Formula, Case, Functional, net Bader charge on Hf in the ground state [e], Shift in the QTAIM atomic charge of Hf from its value in the defect-free crystal [e]
monoclinic HfO2, "sulfur incorporated on the oxygen sublattice neighboring copper in an interstitial position, charge +1, on the O site with 3 Hf at 2.04 to 2.14 Å, atom: Hf with 6 O at 2.06 to 2.31 Å, 1 S at 2.43 Å and 1 Cu at 2.66 Å, 2.4 Å from the defect", r²SCAN, 2.53, -0.13